Computed values

Crystal  Symmetry  System  Method  Remark  Result
Cu3SeS  R3  -  r2SCAN meta-GGA  -  density 6.303 g/cm³; mean distance to the nearest neighbour 2.358 Å; mean distance from S to its 6 nearest neighbours 2.372 Å; mean distance from Se to its 6 nearest neighbours 2.477 Å
HgMgSe2  P3m1  -  r2SCAN+rVV10  -  calculated smallest direct gap 0.464 eV
A15 Fe  Pm-3n  +2.4% biaxial strain in the (001) plane, other dimensions held  MEAM (force field)  -  lowest optical phonon at the zone centre (negative if imaginary) 117.9 cm⁻¹
InScSSe  R3m  -  r2SCAN meta-GGA  -  formation energy -1.43 eV/atom
Pd2P  Fm-3m  -  PET-OMat-S (machine-learned potential)  -  longitudinal speed of sound in a polycrystal 4.623 km/s; transverse speed of sound in a polycrystal 1.656 km/s; elastic Debye temperature 223.8 K
TiAl3-type Ni3Ta  -  -3.6% biaxial (001) strain at constant perpendicular cell length  HSE06 hybrid DFT  -  lowest optical phonon at the zone centre (negative if imaginary) 173.8 cm⁻¹
Zn2BeMnO4  I-42m  -1.6% uniaxial strain parallel to [110]  MS1  -  largest spin moment on one atom 4.442 μB
Al2P2Se5S  Cm  -  HSE06+D3(BJ)  -  volume 23.7 Å³/atom
ZnSr4O5  I4  -  HSE06 hybrid DFT  -  calculated band gap 4.14 eV
SrZrSi2O7  C2  +2% biaxial strain in the (001) plane  HSE06 hybrid DFT  -  calculated band gap 6.30 eV
B2 AlCo  Pm-3m  [110], [001] shear strain component = +2.4%  HISS  -  lowest optical phonon at the zone centre (negative if imaginary) 334.8 cm⁻¹
InCa2O3F  P4/nmm  -  r2SCAN meta-GGA  -  electron effective mass 0.40 m_e
Sn3Zr5O16  P1  -  rigid-ion Morse (force field)  doubtful: the cell isn't fully relaxed  shear modulus (Hill average) 135.8 GPa; Young's modulus (Hill average) 346.2 GPa; highest zone-centre vibration of the computed cell 893.2 cm⁻¹; energy of mixing from ZrO2 and SnO2 in the Pbca structure 3.117 meV/atom; Poisson's ratio (Hill average) 0.274; longitudinal speed of sound in a polycrystal 8.152 km/s
AlAg2BaS4  I222  -  PET-OMAD-S (machine-learned potential)  -  bulk modulus 56 GPa
AlNb3C  Pm-3m  -  N12  without LO-TO splitting  highest zone-center phonon 729 cm-1
GaIn3As4  Amm2  -  r2SCAN meta-GGA  -  lattice constant a 4.244 Å; lattice constant b 8.487 Å; lattice constant c 12.01 Å; density 5.483 g/cm³; mean distance to the nearest neighbour 2.553 Å
Ba3SiS4O  R3m  -  DFT (PBEsol)  -  static dielectric constant 12.3
ZnNb  P21/m  at the lattice parameters of MoZn  PBEsol+DMFT  -  largest lasting moment of a d shell in the paramagnet 0.142 μB; largest instantaneous moment of a d shell 1.749 μB; mass enhancement of the quasiparticles 1.099
RhV  Cmmm  +1.6% uniaxial strain parallel to [001]  HSE06 hybrid DFT  -  lowest optical phonon at the zone centre (negative if imaginary) 153.2 cm⁻¹
InPd3  Pm-3m  uniaxial [110] strain of +1.6%, laterally clamped  WC  -  lowest optical phonon at the zone centre (negative if imaginary) 116.6 cm⁻¹
Tl2H2I3Br  Fmm2  biaxially strained by +1% in the (001) plane  HISS  -  calculated band gap 3.05 eV
AgF2H  P63/mmc  -  PET-MAD-S 1.6 (machine-learned potential)  -  shear modulus (Hill average) 3.23 GPa; Young's modulus (Hill average) 9.46 GPa; elastic constant C11 46.36 GPa; elastic constant C12 40.20 GPa; elastic constant C13 52.93 GPa; elastic constant C33 88.78 GPa
Ba2SeH2  Fmmm  -  DD-r2SCANH  -  calculated band gap 3.67 eV
ZrTiZn10  C2/m  -  HSE06 hybrid DFT  -  longitudinal speed of sound in a polycrystal 4.747 km/s; transverse speed of sound in a polycrystal 2.692 km/s; elastic Debye temperature 356.7 K